DFT results

1. (101) surface of α-cristobalite SiO2 with a single-silanol density of 4.9 nm⁻², surface O atom (bonded to H and Si, and to Zr of the adsorbate; 0.2 Å above the adsorbate-free surface's top heavy atom) beside intact adsorbed ZrBr4, surface coverage 0.61 nm⁻²: HSE06 ΔSCF on r²SCAN+rVV10 geometries (remark: its lab check passed, but had no case like this) E_B(O 1s) (adsorbate-free surface E_vac = 0, calibrated to one experimental line) 539.84 eV, O 1s core-level shift with respect to the substrate line 1.89 eV